Simulation summary

Calculations on Ag<sub>2</sub>SbAsS<sub>4</sub> in Imma with r²SCAN yield a modulus of the arsenic nuclear quadrupole coupling e²Qq/h of 2.36 MHz and a highest nuclear quadrupole resonance frequency of arsenic of 1.32 MHz.

With r²SCAN, we obtain for Ba2Pt6GaSi in R-3m a modulus of the gallium nuclear quadrupole coupling e²Qq/h of 50.6 MHz, a highest nuclear quadrupole resonance frequency of gallium of 25.3 MHz, a main component V<sub>zz</sub> of the EFG tensor at Si of 4.32 ×10²¹ V/m² and an asymmetry parameter η of the Si EFG tensor of 0.00.

With r²SCAN, we obtain for Al<sub>3</sub>Cu<sub>2</sub>Mg<sub>2</sub> in C2/m a modulus of the copper nuclear quadrupole coupling e²Qq/h of 5.99 MHz and a highest nuclear quadrupole resonance frequency of copper of 3.01 MHz.

With r²SCAN, we obtain for SrAlGe in P63/mmc a modulus of the germanium nuclear quadrupole coupling e²Qq/h of 0.235 MHz and a highest nuclear quadrupole resonance frequency of germanium of 0.039 MHz.